DFT results

- MgBe2P2 [P-3m1], (11-20) face, 5.4 Å film: GGA-PBEsol ionization potential (IP) 5.05 eV
- BaIrSnGe [P4/nmm], (100) surface, 6.3 Å film: GGA-PBEsol surface energy per unit area 0.86 J m⁻²
- scheelite-type YVO4 [I41/a], cobalt substituting for vanadium (Co_{V}), 1 in 4: DFT-LDA net μ_spin per cell 4 μ_B, highest spin magnetic moment among all atomic sites 2.224 μ_B
- Zr4PdAg [P4/mmm], neutral zirconium vacancy (VZr) (12-fold site), 24-atom cell: MS-B86bl average DOS within approximately ±0.4 eV of the Fermi level 0.838 states/eV per atom
- Cr3Si-type Ti3Pt, zinc substituting for platinum (ZnPt), 1 in 8: PET-MAD-S 1.6 (machine-learned potential) substitutional energy 2.40 eV
- Ba2MgSn6 [P-3m1], (11-20) face, 13.9 Å film: HSE06 hybrid DFT E_vac − EF 3.87 eV
- ScNi2Cu4 [I4/mmm], (1 0 1) face, 11.2 Å film: PET-OMat-S (machine-learned potential) surface energy per unit area 1.75 J m⁻²
- Sr2SnS3 [C2/c]: GGA-PBEsol strong-absorption edge at α = 10 × 10⁴ cm⁻¹ 2.133 eV, optical reflectance for 589 nm light 34.27 %, refractive index n (λ = 589 nm) 3.778, Im(ñ) at 589 nm 0.401, refractive index n (λ = 193 nm) 1.682, Im(ñ) at 193 nm 1.575
- HgInAsSe [R3m], Cd substituting for In, 1 in 7: r2SCAN meta-GGA substitutional energy 1.03 eV
- Ru2Co2NiAl5, film with its surfaces parallel to the (11-20) planes, about 8 Å thick (on the ordered crystal's own axes): HSE06 hybrid DFT theoretical E_gap 0.00 eV
- Ti2CuAl3 [R-3m], neutral copper vacancy (VCu), 48-atom cell, from the pure elements: HSE06 hybrid DFT (remark: doubtful: it includes the strain energy of another functional's geometry) energy of formation 1.84 eV
- Hf4MoIr3 [Fmmm]: r2SCAN meta-GGA length of lattice vector c 12.84 Å, ρ 16.61 g/cm3, average nearest-neighbor distance 2.819 Å, mean separation ⟨d⟩ between hafnium and its 14 closest neighbors 3.011 Å